Computed values

amorphous InGaZnO4 (cooled at 3 K/ps), O atom (bonded to 2 In, 1 Ga and 1 Zn; to 2 In and 1 Ga without the defect; 2.52 Å from the defect) at interstitial H (charge -1; as a hydroxyl; nearest metals Zn at 2.5 Å, Ga at 2.7 Å, Ga at 2.8 Å, Zn at 2.8 Å and In at 2.9 Å) | HSE06 on r2SCAN geometries (remark: such values missed their lab check; a learned potential made the glass; metals trap two of the electrons, and in HSE06 such forms are almost never as stable as charge +1) | ¹⁷O quadrupole coupling C_Q (eQV_zz/h): 2.59 MHz